Rb3TlIn2O6 (space group C2/m, No. 12) was studied in r²SCAN, where its average vibrational frequency of the rubidium atoms equals 105 cm⁻¹, its average vibrational frequency of the thallium atoms equals 110 cm⁻¹, its average vibrational frequency of the indium atoms equals 160 cm⁻¹ and its average vibrational frequency of the oxygen atoms equals 354 cm⁻¹.
Within r²SCAN, TaSbO5 (space group C2/c, No. 15) is found to have an average vibrational frequency of the tantalum atoms of 177 cm⁻¹, an average vibrational frequency of the antimony atoms of 260 cm⁻¹ and an average vibrational frequency of the oxygen atoms of 471 cm⁻¹.
LiSr2Be(B2O5)(BO3) (space group P21/c, No. 14) was studied in r²SCAN, where its average vibrational frequency of the lithium atoms equals 427 cm⁻¹, its average vibrational frequency of the strontium atoms equals 134 cm⁻¹, its average vibrational frequency of the beryllium atoms equals 690 cm⁻¹, its average vibrational frequency of the boron atoms equals 911 cm⁻¹ and its average vibrational frequency of the oxygen atoms equals 502 cm⁻¹.
BiFe(BO3)2 (space group R-3, No. 148) was studied in r²SCAN+U, where its average vibrational frequency of the bismuth atoms equals 92 cm⁻¹, its average vibrational frequency of the iron atoms equals 247 cm⁻¹, its average vibrational frequency of the boron atoms equals 885 cm⁻¹ and its average vibrational frequency of the oxygen atoms equals 478 cm⁻¹.